Simulation summary

Crystal; Symmetry; Method; Remark; Total magnetic moment per atom [μB/atom]
tetragonal BaC2; I4/mmm; r²SCAN; -; 0.00
TiGe64; P-43m; r²SCAN; -; 0.04
TiZn8Ag16Si7Se32; I-4; HSE06; -; 0.00
SiTe; Cmc2_1; r²SCAN+D4; -; 0.00
Hf8PdMg15O32; P1; r²SCAN; -; 0.00
NiBiSe; P2_13; r²SCAN+rVV10; the magnetic order is undecided; 0.04
V2TlSbO8; Pnma; HSE06; -; 0.00
Ga4GeAs2Te; I-42m; r²SCAN+rVV10; -; 0.00
TcSn8Pt7S8; P1; r²SCAN; -; 0.00
Zn2Pt2Ca; I4/mmm; r²SCAN+rVV10; -; 0.00
Dy2RuSi2; C2/m; r²SCAN; "4f moments left out; the magnetic order is undecided"; 0.04
Al6C3N2; R-3m; r²SCANh; -; 0.00
HfY3O6; P2_1/m; r²SCAN; -; 0.00
Bi3Nb12BO36; Cm; r²SCANh; -; 0.00
Zr5BN4; I4/m; r²SCAN; -; 0.00
BiCu2Y5; I4/mcm; r²SCAN; -; 0.00
VBa15P48; P1; r²SCAN+rVV10; the magnetic order is undecided; 0.05
La2ZrO5; Pnma; HSE06; -; 0.00
ZnInGeAs3; I-42d; r²SCAN+rVV10; -; 0.00
SnNi9Sr2; Cmmm; r²SCAN; the magnetic order is undecided; 0.25
Sr2As2O7; P-1; r²SCAN; -; 0.00
Mg4Cd8Zn4Te15Se; P1; HSEsol; -; 0.00
AlGaSe3; Cc; r²SCAN; -; 0.00
mullite-type Ga4Bi2O9; -; r²SCAN+rVV10; -; 0.00
Ru3NiGd2; P6_3/mmc; r²SCAN; -; 2.27
Ba3Au3Zn2; Cmcm; PBEsol; -; 0.00
Na2MgAlF7; Imma; r²SCAN+rVV10; -; 0.00
GaAlP2S8; P222; r²SCAN+rVV10; -; 0.00
CdLaAsO; P4/nmm; r²SCAN+rVV10; -; 0.00
Al20Cr2U; Fd-3m; r²SCAN; -; 0.25
Sc2AsS; P63/mmc; r²SCAN; -; 0.00
Al2TeS2; I4_1md; r²SCAN+rVV10; -; 0.00